Calculated properties

difluorochloronium hexafluoroarsenate (space group C2/c, no. 15) | the Bethe-Salpeter equation for an X-ray absorption spectrum (on r2SCAN's bands) | σ_abs at the first Cl K-edge XAS peak (BSE) 1.12 Mb